Li4CoMn3(PO4)4 [Pm]; r2SCAN+U; frequency of the softest optical mode at the Brillouin-zone center: 92 cm^-1
Mn2Fe3Ga3 [Pmmm]; r²SCAN; net magnetic moment μ: 1.69 μB per atom